Crystal & Symmetry & Method & Vibrational Helmholtz free energy at 50 K [meV/atom] & Vibrational Helmholtz free energy at 100 K [meV/atom] & Vibrational Helmholtz free energy at 200 K [meV/atom] & Vibrational Helmholtz free energy at 298 K [meV/atom] & Vibrational Helmholtz free energy at 600 K [meV/atom] & Vibrational Helmholtz free energy at 1000 K [meV/atom] \\
\hline
Ca$_3$Ge$_5$O$_{14}$Zn & P321, #150 & r2SCAN meta-GGA & 70 & 68 & 59 & 42 & -46 & -216 \\
tetragonal Ba$_2$Cu$_3$O$_6$Y & P4/mmm, #123 & r2SCAN meta-GGA & 49 & 46 & 32 & 10 & -100 & -302 \\
Au$_2$F$_8$Hg & P4/mcc, #124 & r2SCAN meta-GGA & 47 & 43 & 25 & -1 & -122 & -339 \\
Ag2F5 & C2/m & r2SCAN meta-GGA & 44 & 41 & 24 & -2 & -121 & -337 \\
double perovskite IrNaO$_6$Sm$_2$ & - & r2SCAN meta-GGA & 60 & 57 & 47 & 28 & -67 & -250 \\
Ag$_5$Cr$_2$F$_{12}$ & C2/m, #12 & r2SCAN+U & 42 & 38 & 21 & -7 & -131 & -353 \\
Ba3Tm4O9 & R32 & r2SCAN meta-GGA & 47 & 43 & 27 & 2 & -114 & -326 \\
vacancy-ordered double perovskite Cl$_6$Rb$_2$Ti & - & r2SCAN+rVV10 & 27 & 21 & -3 & -38 & -189 & -449 \\